Calculated properties

compound; space group; case; theory; result
Mg5SeS4; C2/m; -; r²SCAN; compression modulus 76 GPa
rock-salt calcium telluride; #225; -; diffusion Monte Carlo on cohesion (with LDA's fixed nodes, against r2SCAN); DMC correction to the cohesive energy -0.05 eV atom⁻¹
gasparite-(La) (lanthanum arsenate); -; (0 1 0) slab; r²SCAN; surface energy 0.6 J m⁻²
triclinic silver lead pyrophosphate (Ag2PbP2O7); #2; -; r²SCAN; formation energy per atom -1.7 eV atom⁻¹
trigonal PbCd2Cl6; #162; -; HSE; calculated min. direct gap 4.56 eV
damiaoite (PtIn2); -; -; r²SCAN; energy difference (rutile type minus reference structure) 182 meV per atom
rhombohedral NiAsO3; #146; start: HSE06; DFT (HSE06); energy gap E_g of the HSE06 starting point for one-shot GW 3.31 eV
orthorhombic magnesium orthoborate (Mg3(BO3)2); #58; -; diffusion Monte Carlo on cohesion (with LDA's fixed nodes, against r2SCAN); DMC correction to the cohesive energy -0.06 eV atom⁻¹